crystal	case	theory	remark	result
wurtzite ZnO(10-10) face after fluorination to 11.9 F atoms per nm²	surface O atom (bonded to 3 Zn; 2.8 Å below the adsorbate-free surface's top heavy atom; one of 2 alike) beside reacted SiHCl3 (split into Cl2HSi (on O) and Cl (on Zn)), coverage 0.75 per nm²	r²SCAN ΔSCF on r²SCAN+rVV10 geometries	its lab check passed, but had no case like this; the surface is metastable, as it has a lower form; other products may be lower	O 1s core ionization energy (relative to the vacuum level of the surface with no adsorbate, calibrated using one experimental peak) 536.27 eV; O 1s chemical shift referenced to the substrate's own O 1s line -0.90 eV; O 1s initial-state shift vs. the substrate line -1.14 eV; final-state term of ΔE<sub>B</sub>(O 1s) relative to the substrate peak 0.24 eV
bare amorphous HfO2	surface O atom (bonded to 2 Hf, and to Hf of the adsorbate; 0.5 Å below the adsorbate-free surface's top heavy atom) beside reacted HfCl4 (split into Cl3Hf (on Hf and O) and Cl (on Hf)), coverage 0.84 per nm²	PBEsol ΔSCF on r²SCAN+rVV10 geometries	its lab check passed, but had no case like this; one small patch, and a learned potential made the glass; other products may be lower	O 1s core ionization energy (relative to the vacuum level of the surface with no adsorbate, calibrated using one experimental peak) 536.12 eV; O 1s chemical shift referenced to the substrate's own O 1s line 0.34 eV
hydroxylated α-Al<sub>2</sub>O<sub>3</sub>(0001) surface with 15.3 bridging OH groups per nm²	surface O atom (bonded to H and 2 Al, and to Ga of the adsorbate; donating 2 H bonds to O; 0.2 Å above the adsorbate-free surface's top heavy atom; one of 2 alike) beside reacted Ga2Cl6 (split into 2 × Cl3Ga (on O)), coverage 0.73 per nm²	PBEsol ΔSCF on r²SCAN+rVV10 geometries	its lab check passed, but had no case like this; other products may be lower	O 1s core ionization energy (relative to the vacuum level of the surface with no adsorbate, calibrated using one experimental peak) 536.43 eV; O 1s chemical shift referenced to the substrate's own O 1s line 2.09 eV
surface-hydroxylated anatase TiO<sub>2</sub>(001) (4.7 OH_t/nm²)	surface O atom (bonded to Ti, and to Ti of the adsorbate; accepting an H bond from O; level with the adsorbate-free surface's top heavy atom; one of 2 alike) beside the adsorbed product of the step O-H* + O-Ti(C5Me5)(OMe)2* → (O)2Ti(C5Me5)(OMe)* + MeOH (earlier: Ti(C5Me5)(OMe)3 binds at O-H and loses OMe as MeOH), coverage 0.78 per nm²	PBEsol ΔSCF on r²SCAN+rVV10 geometries	its lab check passed, but had no case like this; the real surface's full reconstruction is left out; the product may have lower forms	O 1s core ionization energy (relative to the vacuum level of the surface with no adsorbate, calibrated using one experimental peak) 535.77 eV; O 1s chemical shift referenced to the substrate's own O 1s line 0.08 eV
β-Ga<sub>2</sub>O<sub>3</sub> (010) surface without adsorbates	surface O atom (bonded to Ga, and to Si of the adsorbate; 1.1 Å above the adsorbate-free surface's top heavy atom) beside reacted SiCl4 (split into Cl2Si (on O) and 2 × Cl (on Ga)), coverage 0.73 per nm²	r²SCAN ΔSCF on r²SCAN+rVV10 geometries	its lab check passed, but had no case like this; the surface is metastable, as it has a lower form; other products may be lower	O 1s core ionization energy (relative to the vacuum level of the surface with no adsorbate, calibrated using one experimental peak) 537.11 eV; O 1s chemical shift referenced to the substrate's own O 1s line 0.76 eV; O 1s initial-state shift vs. the substrate line 0.16 eV; final-state term of ΔE<sub>B</sub>(O 1s) relative to the substrate peak 0.60 eV
clean (111) surface of iridium	O atom (in O3Ru; bonded to Ru) of the adsorbed product of the step RuO4 → RuO3* + O*, coverage 0.98 per nm²	PBEsol ΔSCF on r²SCAN+rVV10 geometries	its lab check passed, but had no case like this; the product may have lower forms	O 1s binding energy (referenced to the Fermi level, calibrated to one measured line) 529.56 eV
α-cristobalite SiO<sub>2</sub>(101) slab with single (Q3) silanols at a coverage of 4.9 nm⁻²	surface O atom (bonded to Si, and to Co of the adsorbate; 0.3 Å below the adsorbate-free surface's top heavy atom) beside the adsorbed product of the step O-Co(C5H5)* + HCOOH → O-Co(O2CH)* + CpH (earlier: CoCp2 binds at O-H and loses Cp as CpH), coverage 0.61 per nm²	PBEsol ΔSCF on r²SCAN+rVV10 geometries	its lab check passed, but had no case like this; the product may have lower forms	O 1s core ionization energy (relative to the vacuum level of the surface with no adsorbate, calibrated using one experimental peak) 536.31 eV; O 1s chemical shift referenced to the substrate's own O 1s line -1.63 eV
clean (110) surface of molybdenum	O atom (bonded to C and Ru, and to Mo of the surface; one of 3 alike) of intact adsorbed Ru(acac)3, coverage 0.65 per nm²	PBEsol ΔSCF on r²SCAN+rVV10 geometries	its lab check passed, but had no case like this; partly dissociated, with a bond stretched by over 18%; at best metastable, as a reacted form is lower	O 1s binding energy (referenced to the Fermi level, calibrated to one measured line) 531.78 eV